DFT results

Within r²SCAN, Al6InCu6 (Immm) is found to have an absorption cross section per particle volume (C_abs/V) for a small sphere immersed in water, 400 to 700 nm of 9.4 μm²/μm³ and an absorption cross section per particle volume (C_abs/V) for a small sphere immersed in water, 700 to 1350 nm of 2.8 μm²/μm³.
C10H14N2NiO6 (P21) was studied in r2SCAN+rVV10, where its net magnetization equals 0.00 μB per atom.
Within r²SCAN, CaFe5As3 (P21/m) is found to have an interband ε_2 at 0.5 eV of 32, an interband ε_2 at 0.75 eV of 31, an interband ε_2 at 1 eV of 26, an interband ε_2 at 1.25 eV of 24, an interband ε_2 at 1.5 eV of 22 and an interband ε_2 at 2 eV of 17.
Within r²SCAN, Pb2TcTh6 (P-62m) is found to have a calculated E_g^SOC of 0.00 eV.